Calculated properties

LDA run on A15 W3Si in Pm-3n finished: density of states within about 0.4 eV of the Fermi level = 0.442 states/eV per atom
HSE06 run on monoclinic CuTi10Sb5 in C2, v(Sb)^0 center (next to 10 Ti), supercell size: 32 atoms, reference: pure elements (remark: doubtful: it includes the strain energy of another functional's geometry) finished: formation energy = 4.42 eV
PBEsol run on tetragonal In3Sc2Sr(101) slab in P4/mmm, 3.5-Å-thick slab finished: computed band gap = 0.00 eV
rVV10 run on orthorhombic ReW2NbSe8 in Imm2, F(i)^0 center, supercell size: 24 atoms, reference: pure elements finished: formation energy = -0.43 eV
HSE06 run on trigonal Cu2CaSrAs2(11-20) slab in P-3m1, 4.2-Å-thick slab finished: electron affinity = 2.63 eV
r²SCAN run on CoPd2Al3 in P4/mmm, Au substituting for Co, 1 in 4 finished: density of states within about 0.4 eV of the Fermi level = 0.314 states/eV per atom, spin polarisation near the Fermi level = -13.83 %, largest spin moment on one atom = 1.348 μB
optB88-vdW run on tetragonal Ti2As(001) slab in I4/mmm, 14.1-Å-thick slab (remark: doubtful: it includes the strain energy of another functional's geometry) finished: surface energy = 1.75 J/m²
optB88-vdW run on orthorhombic AuPd(100) slab in Pmma, 4.7-Å-thick slab finished: density of states within about 0.2 eV of the Fermi level = 0.973 states/eV per atom
SevenNet-l3i5 (machine-learned potential) run on tetragonal Ti2ZrHfN4 in P4/mmm, Ge(Ti) center, substituted fraction x = 1/8 finished: substitution energy = 5.20 eV
HSE06 run on tetragonal Pd2RbCs3H8 in P-4 (remark: doubtful: it includes the strain energy of another functional's geometry) finished: formation energy = -0.35 eV per atom
r²SCAN run on monoclinic Mn3Rb2S4 in C2/m, Mn(i)^0 center, supercell size: 36 atoms, reference: pure elements (remark: not the ground state; doubtful: it includes the strain energy of another functional's geometry) finished: formation energy = 1.39 eV
SevenNet-l3i5 (machine-learned potential) run on hexagonal Sn2In3RhSr3 in P-62m finished: formation energy = -0.53 eV per atom